First-principles data

[r2SCAN meta-GGA] a-GaZnO (Ga:Zn = 1:1), O atom (bonded to 2 Ga and 1 Zn; 2.88 Å from the defect) at an O vacancy holding one H (charge +1; as H on metal; the missing O was bonded to 2 Ga and 1 Zn; nearest metals Zn at 1.9 Å, Ga at 2.0 Å, Ga at 3.1 Å, Zn at 3.3 Å and Zn at 3.5 Å) (remark: not checked against measurements; a learned potential made the glass; without the cell's charged background, about 0.2 eV higher per unit of positive charge; with the core hole its sign may differ): O 1s BE shift (initial state only) vs. mean O BE of the defect-free film = 0.20 eV, O 1s binding energy shift without final-state effects, relative to the same atom in the absence of the defect = -0.01 eV
[r2SCAN meta-GGA] a-InGaZnO4 obtained at a quenching rate of 3 K ps⁻¹, O atom (bonded to 1 In and 2 Ga; 2.62 Å from the defect) at an O vacancy with one H 2.9 Å away (charge -1; as H on metal; the missing O was bonded to 3 In; the metals nearest to the vacant site are In at 1.9 Å, In at 1.9 Å, In at 2.0 Å, Zn at 2.9 Å and Ga at 3.5 Å) (remark: not checked against measurements; a learned potential made the glass; metals trap two of the electrons, and in HSE06 such forms are almost never as stable as charge +1; includes a lasting rearrangement of the glass; without the cell's charged background, about 0.2 eV higher per unit of positive charge; with the core hole its sign may differ): O 1s BE shift (initial state only) vs. mean O BE of the defect-free film = 0.23 eV, O 1s binding energy shift without final-state effects, relative to the same atom in the absence of the defect = -0.36 eV
[r2SCAN meta-GGA] a-InGaZnO (In:Ga:Zn = 3:1:2), O atom (bonded to 2 In and 2 Zn; 3.90 Å from the defect) at interstitial H (charge -1; as H on metal; nearest metals In at 1.8 Å, Zn at 2.0 Å, Ga at 2.7 Å, In at 2.8 Å and Zn at 2.9 Å) (remark: not checked against measurements; a learned potential made the glass; usually not the lowest form at this charge; includes a lasting rearrangement of the glass; without the cell's charged background, about 0.2 eV higher per unit of positive charge; with the core hole its sign may differ): O 1s BE shift (initial state only) vs. mean O BE of the defect-free film = -0.10 eV, O 1s binding energy shift without final-state effects, relative to the same atom in the absence of the defect = -0.07 eV
[r2SCAN meta-GGA] a-InGaZnO (In:Ga:Zn = 3:2:1), O atom (bonded to 3 In and 1 Zn; 2.88 Å from the defect) at interstitial H (charge +1; as a hydroxyl; nearest metals In at 2.5 Å, In at 2.5 Å, In at 2.6 Å, In at 3.1 Å and Ga at 3.3 Å) (remark: not checked against measurements; a learned potential made the glass; without the cell's charged background, about 0.2 eV higher per unit of positive charge; with the core hole its sign may differ): O 1s BE shift (initial state only) vs. mean O BE of the defect-free film = 0.33 eV, O 1s binding energy shift without final-state effects, relative to the same atom in the absence of the defect = 0.07 eV
[r2SCAN meta-GGA] In2O3 in the amorphous phase, O atom (bonded to 4 In; 2.82 Å from the defect) at interstitial H (charge +1; as a hydroxyl; nearest metals In at 2.4 Å, In at 2.4 Å, In at 2.5 Å, In at 2.7 Å and In at 3.5 Å) (remark: not checked against measurements; a learned potential made the glass; the structure isn't a minimum in HSE06; without the cell's charged background, about 0.2 eV higher per unit of positive charge; with the core hole its sign may differ): O 1s BE shift (initial state only) vs. mean O BE of the defect-free film = -0.20 eV, O 1s binding energy shift without final-state effects, relative to the same atom in the absence of the defect = 0.10 eV
[r2SCAN meta-GGA] a-InGaO (In:Ga = 2:1), O atom (bonded to 3 In; 2.87 Å from the defect) at an O vacancy with one H 2.8 Å away (charge -1; as H on metal; the missing O was bonded to 2 In and 2 Ga; the metals nearest to the vacant site are In at 1.8 Å, Ga at 1.9 Å, In at 2.2 Å, Ga at 2.5 Å and Ga at 3.6 Å) (remark: not checked against measurements; a learned potential made the glass; metals trap two of the electrons, and in HSE06 such forms are almost never as stable as charge +1; includes a lasting rearrangement of the glass; without the cell's charged background, about 0.2 eV higher per unit of positive charge; with the core hole its sign may differ): O 1s BE shift (initial state only) vs. mean O BE of the defect-free film = -0.69 eV, O 1s binding energy shift without final-state effects, relative to the same atom in the absence of the defect = -0.02 eV
[r2SCAN meta-GGA] a-InGaO (In:Ga = 1:5), O atom (bonded to 1 In and 2 Ga; 2.82 Å from the defect) at interstitial H (charge +1; as a hydroxyl; nearest metals Ga at 2.4 Å, Ga at 2.5 Å, Ga at 2.9 Å, In at 3.0 Å and Ga at 3.1 Å) (remark: not checked against measurements; a learned potential made the glass; includes a lasting rearrangement of the glass; without the cell's charged background, about 0.2 eV higher per unit of positive charge; with the core hole its sign may differ): O 1s BE shift (initial state only) vs. mean O BE of the defect-free film = -0.22 eV, O 1s binding energy shift without final-state effects, relative to the same atom in the absence of the defect = 0.05 eV
[r2SCAN meta-GGA] a-InZnO (In:Zn = 1:2), O atom (bonded to 3 In and 1 Zn; 3.99 Å from the defect) at interstitial H (charge -1; as H on metal; nearest metals Zn at 1.8 Å, In at 2.0 Å, In at 2.1 Å, Zn at 2.9 Å and Zn at 2.9 Å) (remark: not checked against measurements; a learned potential made the glass; usually not the lowest form at this charge; includes a lasting rearrangement of the glass; without the cell's charged background, about 0.2 eV higher per unit of positive charge; with the core hole its sign may differ): O 1s BE shift (initial state only) vs. mean O BE of the defect-free film = -0.05 eV, O 1s binding energy shift without final-state effects, relative to the same atom in the absence of the defect = 0.04 eV
[r2SCAN meta-GGA] a-GaZnO (Ga:Zn = 1:2), O atom (bonded to 4 Zn; 3.95 Å from the defect) at an O vacancy (charge 0; the missing O was bonded to 1 Ga and 3 Zn; nearest metals Ga at 1.4 Å, Zn at 2.0 Å, Zn at 2.4 Å, Zn at 2.5 Å and Ga at 3.4 Å) (remark: not checked against measurements; a learned potential made the glass; includes a lasting rearrangement of the glass; with the core hole its sign may differ): O 1s BE shift (initial state only) vs. mean O BE of the defect-free film = -0.47 eV, O 1s binding energy shift without final-state effects, relative to the same atom in the absence of the defect = -0.33 eV
[r2SCAN meta-GGA] amorphous In-Ga-Zn oxide (In:Ga:Zn = 4:1:1), O atom (bonded to 3 In; to 4 In without the defect; 1.56 Å from the defect) at interstitial H (charge +1; as a hydroxyl; nearest metals Zn at 2.4 Å, Ga at 2.5 Å, In at 2.6 Å, In at 2.8 Å and In at 2.9 Å) (remark: not checked against measurements; a learned potential made the glass; without the cell's charged background, about 0.2 eV higher per unit of positive charge; with the core hole its sign may differ): O 1s BE shift (initial state only) vs. mean O BE of the defect-free film = 0.37 eV, O 1s binding energy shift without final-state effects, relative to the same atom in the absence of the defect = 0.24 eV
[r2SCAN meta-GGA] amorphous In-Ga-Zn oxide (In:Ga:Zn = 1:2:1), O atom (neighbours Ga at 1.79 Å (which has 4 O), In at 2.03 Å (4 O), Zn at 2.12 Å (4 O); 2.84 Å from the defect) at interstitial H (charge -1; as H on metal; nearest metals Ga at 1.7 Å, In at 2.1 Å, Zn at 3.5 Å, Ga at 3.6 Å and Ga at 3.8 Å) (remark: not checked against measurements; a learned potential made the glass; usually not the lowest form at this charge; includes a lasting rearrangement of the glass; without the cell's charged background, about 0.2 eV higher per unit of positive charge; with the core hole its sign may differ): O 1s BE shift (initial state only) vs. mean O BE of the defect-free film = -0.38 eV, O 1s binding energy shift without final-state effects, relative to the same atom in the absence of the defect = -0.74 eV
[r2SCAN meta-GGA] a-InZnO (In:Zn = 5:1), O atom (bonded to 4 In; 3.61 Å from the defect) at interstitial H (charge -1; as a hydroxyl; nearest metals In at 2.4 Å, In at 2.7 Å, In at 2.8 Å, In at 2.8 Å and Zn at 3.2 Å) (remark: not checked against measurements; a learned potential made the glass; it may ionize in a larger cell; metals trap two of the electrons, and in HSE06 such forms are almost never as stable as charge +1; includes a lasting rearrangement of the glass; without the cell's charged background, about 0.2 eV higher per unit of positive charge; with the core hole its sign may differ): O 1s BE shift (initial state only) vs. mean O BE of the defect-free film = 0.52 eV, O 1s binding energy shift without final-state effects, relative to the same atom in the absence of the defect = 0.11 eV
[r2SCAN meta-GGA] a-InGaZnO (In:Ga:Zn = 1:1:4), O atom (neighbours Ga at 1.94 Å (which has 4 O), Ga at 1.97 Å (4 O), Zn at 2.05 Å (4 O), In at 2.28 Å (6 O); 3.81 Å from the defect) at an O vacancy with one H 3.6 Å away (charge -1; as H on metal; the missing O was bonded to 2 In and 2 Zn; the metals nearest to the vacant site are In at 1.8 Å, In at 2.1 Å, Zn at 2.3 Å, Zn at 2.4 Å and In at 3.5 Å) (remark: not checked against measurements; a learned potential made the glass; it may ionize in a larger cell; metals trap two of the electrons, and in HSE06 such forms are almost never as stable as charge +1; without the cell's charged background, about 0.2 eV higher per unit of positive charge; with the core hole its sign may differ): O 1s BE shift (initial state only) vs. mean O BE of the defect-free film = 0.44 eV, O 1s binding energy shift without final-state effects, relative to the same atom in the absence of the defect = 0.56 eV
[r2SCAN meta-GGA] a-InGaZnO (In:Ga:Zn = 2:3:1), O atom (bonded to 1 In, 1 Ga and 2 Zn; 3.72 Å from the defect) at an O vacancy holding one H (charge -1; as H on metal; the missing O was bonded to 1 In, 2 Ga and 1 Zn; nearest metals Ga at 1.6 Å, Ga at 1.8 Å, Zn at 2.5 Å, In at 2.8 Å and Ga at 3.3 Å) (remark: not checked against measurements; a learned potential made the glass; metals trap two of the electrons, and in HSE06 such forms are almost never as stable as charge +1; without the cell's charged background, about 0.2 eV higher per unit of positive charge; with the core hole its sign may differ): O 1s BE shift (initial state only) vs. mean O BE of the defect-free film = 0.40 eV, O 1s binding energy shift without final-state effects, relative to the same atom in the absence of the defect = 0.20 eV
[r2SCAN meta-GGA] a-InZnO (In:Zn = 1:1), O atom (bonded to 1 In and 3 Zn; 3.63 Å from the defect) at interstitial H (charge -1; as a hydroxyl; nearest metals Zn at 2.5 Å, Zn at 2.6 Å, Zn at 2.7 Å, In at 2.9 Å and Zn at 3.2 Å) (remark: not checked against measurements; a learned potential made the glass; it may ionize in a larger cell; metals trap two of the electrons, and in HSE06 such forms are almost never as stable as charge +1; without the cell's charged background, about 0.2 eV higher per unit of positive charge; with the core hole its sign may differ): O 1s BE shift (initial state only) vs. mean O BE of the defect-free film = -0.05 eV, O 1s binding energy shift without final-state effects, relative to the same atom in the absence of the defect = -0.12 eV
[r2SCAN meta-GGA] a-InGaO (In:Ga = 1:2), O atom (bonded to 3 In and 1 Ga; 3.99 Å from the defect) at interstitial H (charge -1; as a hydroxyl; nearest metals In at 2.5 Å, In at 2.5 Å, Ga at 2.5 Å, Ga at 2.6 Å and In at 2.6 Å) (remark: not checked against measurements; a learned potential made the glass; metals trap two of the electrons, and in HSE06 such forms are almost never as stable as charge +1; without the cell's charged background, about 0.2 eV higher per unit of positive charge; with the core hole its sign may differ): O 1s BE shift (initial state only) vs. mean O BE of the defect-free film = -0.27 eV, O 1s binding energy shift without final-state effects, relative to the same atom in the absence of the defect = -0.13 eV
[r2SCAN meta-GGA] amorphous In-Zn oxide (In:Zn = 1:3), O atom (bonded to 3 In and 1 Zn; 2.78 Å from the defect) at interstitial H (charge -1; as a hydroxyl; nearest metals In at 2.4 Å, In at 2.5 Å, Zn at 2.6 Å, Zn at 2.8 Å and In at 3.0 Å) (remark: not checked against measurements; a learned potential made the glass; it may ionize in a larger cell; metals trap two of the electrons, and in HSE06 such forms are almost never as stable as charge +1; without the cell's charged background, about 0.2 eV higher per unit of positive charge; with the core hole its sign may differ): O 1s BE shift (initial state only) vs. mean O BE of the defect-free film = 0.00 eV, O 1s binding energy shift without final-state effects, relative to the same atom in the absence of the defect = 0.07 eV
[r2SCAN meta-GGA] a-InZnO (In:Zn = 1:5), O atom (bonded to 3 In and 1 Zn; 3.88 Å from the defect) at interstitial H (charge -1; as a hydroxyl; nearest metals Zn at 2.5 Å, Zn at 2.5 Å, Zn at 2.6 Å, Zn at 2.7 Å and In at 2.9 Å) (remark: not checked against measurements; a learned potential made the glass; it may ionize in a larger cell; metals trap two of the electrons, and in HSE06 such forms are almost never as stable as charge +1; includes a lasting rearrangement of the glass; without the cell's charged background, about 0.2 eV higher per unit of positive charge; with the core hole its sign may differ): O 1s BE shift (initial state only) vs. mean O BE of the defect-free film = 0.28 eV, O 1s binding energy shift without final-state effects, relative to the same atom in the absence of the defect = -0.05 eV
[r2SCAN meta-GGA] a-InGaO (In:Ga = 3:1), O atom (bonded to 3 In and 1 Ga; 3.52 Å from the defect) at an O vacancy (charge +2; the missing O was bonded to 3 In; nearest metals In at 2.4 Å, In at 2.6 Å, In at 2.8 Å, In at 2.8 Å and Ga at 2.9 Å) (remark: not checked against measurements; a learned potential made the glass; without the cell's charged background, about 0.2 eV higher per unit of positive charge; with the core hole its sign may differ): O 1s BE shift (initial state only) vs. mean O BE of the defect-free film = -0.05 eV, O 1s binding energy shift without final-state effects, relative to the same atom in the absence of the defect = 0.06 eV
[r2SCAN meta-GGA] a-GaZnO (Ga:Zn = 2:1), O atom (bonded to 2 Ga; 3.70 Å from the defect) at an O vacancy (charge +2; the missing O was bonded to 2 Ga and 1 Zn; nearest metals Ga at 1.8 Å, Zn at 2.3 Å, Ga at 2.4 Å, Ga at 3.1 Å and Ga at 3.1 Å) (remark: not checked against measurements; a learned potential made the glass; without the cell's charged background, about 0.2 eV higher per unit of positive charge; with the core hole its sign may differ): O 1s BE shift (initial state only) vs. mean O BE of the defect-free film = 0.01 eV, O 1s binding energy shift without final-state effects, relative to the same atom in the absence of the defect = -0.01 eV
[r2SCAN meta-GGA] a-GaZnO (Ga:Zn = 1:5), O atom (bonded to 1 Ga and 2 Zn; 2.91 Å from the defect) at an O vacancy holding one H (charge +1; as H on metal; the missing O was bonded to 1 Ga and 3 Zn; nearest metals Ga at 1.8 Å, Zn at 2.0 Å, Zn at 2.5 Å, Zn at 2.7 Å and Ga at 3.2 Å) (remark: not checked against measurements; a learned potential made the glass; without the cell's charged background, about 0.2 eV higher per unit of positive charge; with the core hole its sign may differ): O 1s BE shift (initial state only) vs. mean O BE of the defect-free film = 0.22 eV, O 1s binding energy shift without final-state effects, relative to the same atom in the absence of the defect = 0.15 eV
[r2SCAN meta-GGA] a-InGaZnO (In:Ga:Zn = 2:1:3), O atom (bonded to 1 In and 4 Zn; 3.10 Å from the defect) at an O vacancy (charge 0; the missing O was bonded to 2 In and 1 Zn; nearest metals In at 2.0 Å, Zn at 2.3 Å, In at 2.6 Å, Zn at 2.6 Å and In at 3.0 Å) (remark: not checked against measurements; a learned potential made the glass; it may ionize in a larger cell; with the core hole its sign may differ): O 1s BE shift (initial state only) vs. mean O BE of the defect-free film = 1.01 eV, O 1s binding energy shift without final-state effects, relative to the same atom in the absence of the defect = 0.24 eV
[r2SCAN meta-GGA] a-InGaZnO (In:Ga:Zn = 5:1:3), O atom (bonded to 1 In and 2 Ga; 3.03 Å from the defect) at interstitial H (charge -1; as a hydroxyl; nearest metals In at 2.5 Å, In at 2.6 Å, In at 2.6 Å, Ga at 2.7 Å and Zn at 3.0 Å) (remark: not checked against measurements; a learned potential made the glass; it may ionize in a larger cell; metals trap two of the electrons, and in HSE06 such forms are almost never as stable as charge +1; without the cell's charged background, about 0.2 eV higher per unit of positive charge; with the core hole its sign may differ): O 1s BE shift (initial state only) vs. mean O BE of the defect-free film = 0.60 eV, O 1s binding energy shift without final-state effects, relative to the same atom in the absence of the defect = 0.00 eV